Calculated properties

Y4HfZr2O12 (P-1)
functional: r2SCANh
remark: doubtful: it includes the strain energy of another functional's geometry
energy of mixing from Y4Zr3O12 and Y4Hf3O12 in the P-1 structure: -3.523 meV/atom

Y4Hf2ZrO12 (P1)
functional: r2SCAN+rVV10
remark: doubtful: it includes the strain energy of another functional's geometry
energy of mixing from Y4Zr3O12 and Y4Hf3O12 in the P-1 structure: -1.705 meV/atom